DFT results

| formula | case | functional | remark | nuclear quadrupole coupling constant C_Q of ⁷¹Ga [MHz] |
|---|---|---|---|---|
| reduced-density amorphous InGaZnO4 (ρ = 5.24 g cm⁻³) | Ga atom (bonded to 4 O; 3.15 Å from the defect) at interstitial H (charge -1; as H on metal; nearest metals Ga at 1.6 Å, Ga at 2.5 Å, In at 2.7 Å, Ga at 3.2 Å and Ga at 3.8 Å) | LAK on r²SCAN geometries | such values missed their lab check; a learned potential made the glass; usually not the lowest form at this charge | -14.4 |